Within MACE-MPA-0+D3(BJ) (machine-learned potential), a neutral vacant oxygen site (next to 2 Si and 1 Zn) in MgZnSi<sub>2</sub>O<sub>6</sub> (R3, #146) (40-atom host supercell, chemical potentials taken from the elemental phases) is found to have a formation energy of 6.46 eV.
Within r²SCAN+D3(BJ), a neutral vacant silicon site (site 3 of 4) in SnSi<sub>4</sub>C<sub>3</sub>Ge<sub>2</sub> (Cm, #8) (30-atom host supercell, chemical potentials taken from the elemental phases) (remark: doubtful: it includes the strain energy of another functional's geometry) is found to have a formation energy of 4.69 eV.
Within MACE-MPA-0+D3(BJ) (machine-learned potential), a neutral H interstitial in Mg3ZnO4 (P4/mmm) (under +1.6% of biaxial strain in the (001) plane, 32-atom cell, from the pure elements) is found to have a formation energy of 2.16 eV.
Within DFT (LDA), a neutral vacant silicon site (4-fold site) in Si<sub>2</sub>CGe (P3m1, #156) (36-atom host supercell, chemical potentials taken from the elemental phases) (remark: doubtful: it includes the strain energy of another functional's geometry) is found to have a formation energy of -0.46 eV.
A neutral Si vacancy (site 1 of 4) in CoNi3Si8 (C2/m) (36-atom cell, from the pure elements) was studied in DFT-PBE, where its formation energy equals 1.09 eV.
A neutral vacant aluminum site (next to 1 Al and 3 S) in a sheet of Al<sub>2</sub>SeS (36-atom host supercell, chemical potentials taken from the elemental phases) was studied in revPBE+D3(BJ) (remark: doubtful: it includes the strain energy of another functional's geometry), where its formation energy equals 2.33 eV.
Within RPBE, a neutral Ga vacancy (next to 3 As and 1 P) in Ga2Al3P4As (Cm) (30-atom cell, from the pure elements) (remark: doubtful: it includes the strain energy of another functional's geometry) is found to have a formation energy of 2.84 eV.
A neutral vacant nitrogen site (next to 1 Mo and 3 W) in TaWMo<sub>2</sub>N<sub>4</sub> (P3m1, #156) (32-atom host supercell, chemical potentials taken from the elemental phases) was studied in DFT-PBE (remark: doubtful: it includes the strain energy of another functional's geometry), where its formation energy equals 1.01 eV.
Within DFT-PBEsol, a neutral vacant arsenic site in cadmium metaarsenate (P-31m, #162) (27-atom host supercell, chemical potentials taken from the elemental phases) is found to have a formation energy of 11.94 eV.
Within DFT (r2SCAN), neutral antisite boron on the phosphorus sublattice in AlBNP (P3m1, #156) (36-atom host supercell, chemical potentials taken from the elemental phases) (remark: doubtful: it includes the strain energy of another functional's geometry) is found to have a formation energy of 2.29 eV.
A neutral oxygen self-interstitial in CdZnO<sub>2</sub> (Pmm2, #25) (32-atom supercell, +1% in-plane biaxial strain, (100)-oriented in the ordered crystal's frame, pure-element reservoirs) was studied in DFT-PBEsol (remark: doubtful: it includes the strain energy of another functional's geometry), where its formation energy equals 0.79 eV.
Neutral antisite silicon on the germanium sublattice (site 2 of 2) in SnZrGe<sub>2</sub>Si<sub>2</sub>N<sub>8</sub> (Pm, #6) (28-atom host supercell, chemical potentials taken from the elemental phases) was studied in DFT (r2SCAN), where its formation energy equals -2.34 eV.
Within DFT-PBEsol, a neutral vacant aluminum site in D03 Cu<sub>3</sub>Al (32-atom supercell, Al-rich conditions) (remark: doubtful: it includes the strain energy of another functional's geometry) is found to have a formation energy of 2.24 eV.
Within DFT-PBEsol, a neutral Sn-on-Se antisite (site 3 of 4) in a sheet of Sn2GeS2Se4 (27-atom cell, from the pure elements) (remark: doubtful) is found to have a formation energy of 0.34 eV.
A neutral vacant gallium site (site 2 of 2) in 3R-gallium monoselenide (28-atom supercell, Se-rich conditions) was studied in PBE+D3(BJ), where its formation energy equals 1.83 eV.
A neutral vacant zirconium site in HfZrH<sub>4</sub> (C2/m, #12) (24-atom host supercell, chemical potentials taken from the elemental phases) was studied in DFT-PBE, where its formation energy equals 2.43 eV.
A neutral vacant tungsten site (site 2 of 2) in W<sub>2</sub>MoCrN<sub>4</sub> (Cm, #8) (24-atom host supercell, chemical potentials taken from the elemental phases) was studied in DFT (r2SCAN) (remark: doubtful: it includes the strain energy of another functional's geometry), where its formation energy equals -1.28 eV.
Within DFT (LDA), a neutral vacant indium site (next to 3 As and 1 P) in In<sub>3</sub>P<sub>2</sub>As (P3m1, #156) (24-atom host supercell, chemical potentials taken from the elemental phases) (remark: doubtful) is found to have a formation energy of 3.22 eV.
Within DFT-PBE, a neutral vacant tin site (site 2 of 2) in AuCu<sub>2</sub>Sn (Amm2, #38) (32-atom host supercell, chemical potentials taken from the elemental phases) is found to have a formation energy of 0.49 eV.
Within MACE-MPA-0 (machine-learned potential), a neutral Sb vacancy in a sheet of GeBiSbTe4 (28-atom cell, from the pure elements) is found to have a formation energy of 0.83 eV.
A neutral lithium self-interstitial in ferroelectric lithium metatantalate (40-atom host supercell, chemical potentials taken from the elemental phases) was studied in r²SCAN+D3(BJ), where its formation energy equals -0.14 eV.
A neutral vacant arsenic site in KMgAs (P4/nmm, #129) (24-atom host supercell, chemical potentials taken from the elemental phases) was studied in DFT-PBE, where its formation energy equals 3.61 eV.
A neutral Nb vacancy in NbWSSe3 (P3m1) (24-atom cell, from the pure elements) was studied in DFT (r2SCAN) (remark: doubtful: it includes the strain energy of another functional's geometry), where its formation energy equals 4.89 eV.
Within PET-OMAD-S (machine-learned potential), a neutral vacant carbon site (next to 4 Hf and 2 Zr) in HfZrC<sub>2</sub> (P4/mmm, #123) (32-atom host supercell, chemical potentials taken from the elemental phases) is found to have a formation energy of 1.35 eV.